First-principles data

orthorhombic CaMg<sub>2</sub>Rh in Pnma, #62 by r²SCAN, from the optical spectrum => plasma energy of the free electrons 3.80 eV
rhombohedral LaScTe<sub>2</sub> in R-3m, #166 by r²SCAN, from the optical spectrum => plasma energy of the free electrons 4.47 eV
orthorhombic SrSc<sub>4</sub>O<sub>6</sub> in Cmcm, #63 by r²SCAN, from the optical spectrum => plasma energy of the free electrons 2.72 eV
trigonal Sr<sub>8</sub>Ni<sub>7</sub>H<sub>24</sub> in P-3m1, #164 by r²SCAN, from the optical spectrum => plasma energy of the free electrons 1.53 eV
rhombohedral K<sub>3</sub>Ba<sub>2</sub>Bi<sub>5</sub>O<sub>15</sub> in R-3m, #166 by r²SCAN+rVV10, from the optical spectrum => plasma energy of the free electrons 3.64 eV
hexagonal CsCu<sub>3</sub>Se<sub>3</sub> in P6<sub>3</sub>/mcm, #193 by r²SCAN+rVV10, from the optical spectrum => plasma energy of the free electrons 3.41 eV
monoclinic Tm<sub>26</sub>S<sub>33</sub> in Cm, #8, wavelength: 633, thickness: 10 by r²SCAN, from the optical spectrum => plasma energy of the free electrons 2.45 eV
hexagonal Mg<sub>2</sub>SiB<sub>6</sub> in P6/mmm, #191 by r²SCAN, from the optical spectrum => plasma energy of the free electrons 6.91 eV
orthorhombic Y<sub>9</sub>Sn<sub>4</sub>Se<sub>10</sub> in Cmmm, #65 by r²SCAN, from the optical spectrum => plasma energy of the free electrons 3.75 eV
tetragonal NbNF in P4/mmm, #123 by r²SCAN, from the optical spectrum => plasma energy of the free electrons 6.07 eV
cubic Mg<sub>3</sub>Zr<sub>12</sub>N<sub>16</sub> in Im-3m, #229 by r²SCAN, from the optical spectrum => plasma energy of the free electrons 5.03 eV
cubic TiTa<sub>3</sub>N<sub>4</sub> in Pm-3m, #221 by r²SCAN, from the optical spectrum => plasma energy of the free electrons 10.35 eV
cubic ordered K<sub>0.5</sub>Na<sub>0.5</sub>Au<sub>2</sub> in F-43m, #216, wavelength: 633, thickness: 10 by r²SCAN, from the optical spectrum => plasma energy of the free electrons 5.18 eV
Mg4AuGaSi in P4/mmm by r²SCAN, from the optical spectrum => plasma energy of the free electrons 5.32 eV
orthorhombic Cs<sub>3</sub>AgAu<sub>3</sub> in Cmcm, #63 by r²SCAN, from the optical spectrum => plasma energy of the free electrons 2.85 eV
orthorhombic RuVO<sub>4</sub> in Cmmm, #65 by r²SCAN, from the optical spectrum => plasma energy of the free electrons 3.50 eV